Q: What does rigid-ion Morse (force field) give for tetragonal ZrAl2SrO6 (space group P4/mmm, tetragonal)?
A: The bulk modulus K is 206 GPa.

Q: What does DFT (PBE) give for orthorhombic ZrTi3O8 (space group Amm2, orthorhombic)?
A: The bulk modulus K is 47 GPa.

Q: What does SevenNet-0 (machine-learned potential) give for rhombohedral Sc4YN5 (space group R-3m, rhombohedral)?
A: The bulk modulus K is 190 GPa.

Q: What does PET-MAD-S 1.6+D3(BJ) (machine-learned potential) give for hexagonal WS2 (space group P63/mmc, hexagonal)?
A: The bulk modulus K is 71 GPa.
In the lab, WS2 (P63/mmc) shows a bulk modulus of 61 GPa.

Task: estimate the PET-MAD-S 1.6 (machine-learned potential) result for orthorhombic NaAsF4 (space group Cmmm, orthorhombic).
Answer: bulk modulus K 49 GPa

Task: estimate the DFT (PBEsol) result for tetragonal TiHfPb2O6 (space group P4mm, tetragonal).
Answer: bulk modulus K 124 GPa

Task: estimate the PET-OMat-S (machine-learned potential) result for cubic In3Pd (space group Pm-3m, cubic) (same cell size and shape as PdCd3).
Answer: bulk modulus K 110 GPa

Q: What does PET-MAD-S 1.6 (machine-learned potential) give for trigonal Zn2MgSeTe2 (space group P3m1, trigonal)?
A: The bulk modulus K is 44 GPa.

Task: estimate the MACE-MPA-0 (machine-learned potential) result for monoclinic GaIn2P3 (space group Cm, monoclinic).
Answer: bulk modulus K 68 GPa

Q: What does SevenNet-l3i5 (machine-learned potential) give for cubic AlHgCaLi (space group F-43m, cubic)?
A: The bulk modulus K is 42 GPa.

Task: estimate the PET-OMat-S (machine-learned potential) result for orthorhombic CoZrSi2 (space group Pmn21, orthorhombic).
Answer: bulk modulus K 157 GPa

Q: What does DFT (PBE) give for zinc-blende HgTe?
A: The bulk modulus K is 34 GPa.
Experiment gives it a bulk modulus of 42.3 GPa (zincblende).

Task: estimate the Stillinger-Weber (force field) result for monoclinic Zn3Cd2Se2Te3 (space group Cm, monoclinic).
Answer: bulk modulus K 57 GPa

Task: estimate the DFT (PBEsol) result for rhombohedral MgB2ZrO6 (space group R-3, rhombohedral).
Answer: bulk modulus K 145 GPa

Q: What does DFT (PBEsol) give for NaCl-type HfC?
A: The bulk modulus K is 255 GPa.
Experimentally, HfC (Fm-3m) has a bulk modulus of 243 GPa (rock salt, single crystal, from measured single-crystal elastic constants).

Q: What does DFT (PBE) give for trigonal AlGaNP (space group P3m1, trigonal)?
A: The bulk modulus K is 109 GPa.